Computed values

Antisite phosphorus on the gallium sublattice (PGa) in 3C-GaP (net magnetization 0 μB (q = 0), 1 μB (q = -1)) was studied in HSE06 (remark: such values missed their lab check), where its emission bandwidth at 0 K for hole capture by a center of charge -1 equals 0.20 eV.
The reaction Ge-Se + H2O → Ge-OH + H-Se of one molecule with one Ge-Se bond in GeSe2 in non-crystalline form (at a typical Ge–Se–Ge linkage of 95°, breaking bond 2.36 Å, target Ge bonded to 4 Se, leaving Se to 2 Ge) was studied in PBE0-D3(BJ) on r²SCAN+rVV10 geometries (remark: barely checked against measurements; a learned potential made the glass; probably about 0.2 eV too low, to judge by coupled cluster on molecules; a higher saddle may lie on the way), where its ΔE‡ (relative to the separated gas molecule and glass) equals 0.87 eV and its activation barrier ΔE‡ referenced to the molecule's most stable precursor state at the bond equals 1.27 eV.
Within RPBE, TaN (P-62m) (ε-phase structure, in tension along [0001], other stresses relaxed) (remark: past the first instability in r2SCAN) is found to have a tensile stress (true) at 35% extension of 68.8 GPa, a tensile stress (true) at 37.5% extension of 68.3 GPa and a tensile stress (true) at 40% extension of 67.2 GPa.
Within r²SCAN + Landauer transport, interstitial F at the Σ9 (221)[1-10] symmetric tilt grain boundary in fluorite CoSi2 (areal solute density 0.79 atoms/nm²) (remark: this method missed its lab check on pure metals' clean boundaries; the solute changed the boundary's structure; may not be converged) is found to have an impurity-induced excess boundary resistance (resistance × area) of 0.63 fΩ m².
the gas-phase ligand-exchange reaction Rh(acac)(1,5-cod) + SiCl4 → Rh(1,5-cod)Cl + SiCl3OC(CH3)(CHC(CH3)(O)) (acac: acetylacetonate, cod: 1,5-cyclooctadiene) was studied in r²SCAN-D4//ωB97X-D3(BJ) (remark: not checked against measurements), where its enthalpy of the singlet transition state for step 1 of 2 relative to the separated reactants at 298 K equals 51.6 kJ/mol.
The band of the antisymmetric N-H stretch of NH2 bonded to Si (one mode per cell) at the reacting site after the step N-H* + HfBr4 → N-HfBr3* + HBr on β-Si3N4(0001) with 6.0 NH2 and 6.0 NH per nm² (1.5 nm² cell) was studied in rev-vdW-DF2 (remark: such values missed their lab check in r2SCAN+rVV10; the product may have lower forms), where its harm. freq. equals 3483 cm^-1.
Within ωB97M-V/SMD//B3LYP-D4 with no outer waters, the aqueous conversion of [TaO(C6H4NO2)(OH)3]⁻ (distorted octahedral, singlet, ligand bound by 1 carboxyl O and 1 ring N) to [Ta(C6H4NO2)(OH)5]⁻ (pentagonal bipyramidal, singlet, ligand bound by 1 carboxyl O and 1 ring N) (balanced by liquid water; ligand, in any protonation state: picolinate) (remark: not checked against measurements) is found to have a standard Gibbs free energy change at 25 °C of 24.9 kJ/mol.
Within r²SCAN+rVV10, a lead-for-gallium substitution (PbGa) in AlGaSb2 (P-4m2) (atomically ordered alloy) is found to have a number of unpaired electrons (q = +1) of 0.0, a number of unpaired electrons (q = 0) of 1 and a local magnetic moment on the Pb atom in charge state 0, within its PAW sphere of 0.07 Bohr magnetons.
A zirconium–silicon defect pair (ZrHf–SiHf) in polar orthorhombic HfO2 (Pca21) (charge -1, spin 1/2, about C1 symmetry, nucleus: O with 1 Zr at 2.08 Å and 2 Hf at 2.08 to 2.19 Å, 2.56 Å from the atom with the most spin) was studied in HSE06 (remark: the electron may be partly the host's own), where its atomic p spin population ρp (PAW sphere) equals 0.014 electrons.
monoclinic (P21/c) ZrO2 with Ca on 6.25% of the cation sites and compensating vacancies on 3.12% of the O sites (clamped to the polar phase's (111) plane at +2% biaxial strain, in its own lowest orientation, one quasi-random Zr30Ca2O62 cell) was studied in r2SCAN (remark: not checked against measurements), where its calculated electronic band gap (counting any defect levels) equals 3.89 eV.
Within rev-vdW-DF2 with HSE06 band edges, Ir on Ga's site in alpha-Ga2O3 (R-3c) (with the pure elements as reservoirs) (remark: not checked against measurements) is found to have a defect formation energy E^f for a mid-gap Fermi level of 3.85 eV and a favoured charge state with the Fermi energy at the middle of the band gap of 1 e.
InAlP2 in the P-4m2 structure with 6.25% substitution of In by Be (6.8×10²⁰ cm⁻³) (atomically ordered alloy, neutral dopants on a regular lattice, r2SCAN cell of the dopant-free crystal, SOC off) was studied in HSE06 on r²SCAN geometries (remark: this method missed its lab check), where its calculated dopant-induced band-gap change ΔEg between host-derived band edges equals -0.018 eV.